TaFe₄Au (space group No. 216), neutral vacancy on the Ta sublattice (VTa), supercell of 24 atoms by DFT (PBEsol) -> electronic density of states near the Fermi level (within about 0.4 eV) 0.865 states/eV per atom, spin polarisation near the Fermi level -17.13 %, total spin moment ms of the cell 28.57 μ_B, maximum local spin moment 1.922 μ_B
As2Te5 (space group C2/m), neutral As vacancy, 35-atom cell by HSE06+D3(BJ) -> electronic density of states near the Fermi level (within about 0.4 eV) 0.269 states/eV per atom